Simulation summary

crystal & symmetry & system & functional & result \\
\hline
tetragonal Sr2Ca2P2O & I4/mmm & - & HSE06 & calculated least direct gap 1.86 eV \\
trigonal Nb5S8 & P312 & - & r2SCAN+rVV10 & volume 18.5 Å³ per atom \\
trigonal Sc3In5TaO14 & P321 & - & r²SCAN & net moment 0.00 μB per atom \\
hexagonal Zr4Ti3 & P6_3/m & - & r²SCAN & volume 20.8 Å³ per atom \\
triclinic MgSb2(PO4)2(OH)2 & P1 & - & r²SCAN & volume 12.9 Å³ per atom \\
ZnCl2 & I-42d & - & r²SCAN & shear modulus 7 GPa; Young's modulus 17 GPa \\
tetragonal LiSr2Nb3O10 & I-4m2 & - & HSE06 & volume 13.4 Å³ per atom \\
PON9 & P21/c & (100) surface & r2SCAN+rVV10 & surface energy 0.10 J/m² \\